DFT results

With GGA-PBEsol, we obtain for a neutral native F interstitial (F_i) in Na2SnF6 [P42/mnm, tetragonal] (36-atom cell) a total spin moment per cell of 1 μ_B and a maximum spin magnetic moment on a single atom of 0.477 μ_B.

Calculations on Mg-site Al (AlMg) in MgBrAt [C2/m, monoclinic] (1 in 12) with BEEF-vdW yield a total spin moment per cell of 1.001 μ_B and a maximum spin magnetic moment on a single atom of 0.243 μ_B.

Calculations on a neutral Ga-on-As antisite (site 4 of 4) in GaAl6P3As4 [Imm2] (28-atom cell) with vdW-DF (remark: doubtful: the moment doesn't fit the electron count, so bands are partly filled on this k-mesh) yield a total spin moment per cell of 1 μ_B and a maximum spin magnetic moment on a single atom of 0.333 μ_B.

Calculations on a neutral missing Y atom (VY) (site 1 of 4) in Y6ScAlN8 [P2/m, monoclinic] (32-atom cell) with r2SCAN+D3(BJ)-ATM (remark: doubtful: the moment doesn't fit the electron count, so bands are partly filled on this k-mesh) yield a total spin moment per cell of 2.001 μ_B and a maximum spin magnetic moment on a single atom of 0.366 μ_B.

With TM, we obtain for As substituting for S (site 2 of 3) in Mg2Cd3S3Se2 [Imm2] (1 in 9) a total spin moment per cell of 1.001 μ_B and a maximum spin magnetic moment on a single atom of 0.286 μ_B.

Calculations on Ag substituting for Ni (site 3 of 5) in Pt3Ni5 [R3m] (5% Ag) with r²SCAN (remark: doubtful: differences from other cells or methods may come from unequal k-meshes, smearings or other settings) yield a total spin moment per cell of 18.29 μ_B.

With HISS, we obtain for Co substituting for Cr (next to 1 Cr, 1 Se and 5 Te) in Cr5Te6Se2 [C2/m] (1 in 10) a total spin moment per cell of 25.81 μ_B and a maximum spin magnetic moment on a single atom of 3.519 μ_B.

With AM05, we obtain for Mo-site Sc (ScMo) in scheelite-type SrMoO4 (1 in 4) a total spin moment per cell of 3 μ_B and a maximum spin magnetic moment on a single atom of 0.565 μ_B.